First-principles data

* Cs2GeW3O12 (C2): r2SCAN m* of holes at 17° from the a-axis 1.4 m0, mh at 17° to the (001) plane normal 3.6 m0, hole effective mass along b 4.4 m0
* monoclinic Ta4V2C3As3 (C2/c, monoclinic): r2SCAN (remark: metallic, and in good metals electrons carry most of the heat) Pugh's ratio B/G 1.66, longitudinal sound velocity 5.84 km/s, speed of sound (transverse waves) 3.38 km/s, Debye sound velocity vD 3.75 km/s, characteristic Debye temperature Θ 469 K, theoretical minimum κL 1.2 W/m-K
* hexagonal Zr3NiAu2Zn3 (P-62m, hexagonal): r2SCAN density of states at the Fermi level 0.79 per eV per atom
* monoclinic N2TeS2 (C2/m, monoclinic): r2SCAN+rVV10 zz component of the N electric-field-gradient tensor in its principal axis system -11.5 ×10²¹ V/m², electric field gradient asymmetry η at the nitrogen nucleus 0.01, abs(CQ) for N 5.66 MHz, highest NQR transition frequency for N 4.25 MHz, zz component of the Te electric-field-gradient tensor in its principal axis system 1.57 ×10²¹ V/m², electric field gradient asymmetry η at the tellurium nucleus 0.04